DFT results

formula  system  theory  remark  A<sub>iso</sub>(²⁵Mg) [MHz]  anisotropic ²⁵Mg hyperfine coupling constant b (A∥ = a + 2b) [MHz]
rock-salt MgO  Mg-site Re (Re<sub>Mg</sub>), charge +1, spin 1, about D4h symmetry, nucleus: Mg with 6 O at 2.06 to 2.15 Å, 3.02 Å from the atom with the most spin, mean of 8 alike  PBEsol on HSE06 geometries  the isotropic part lacks core polarization  -0.85  -0.16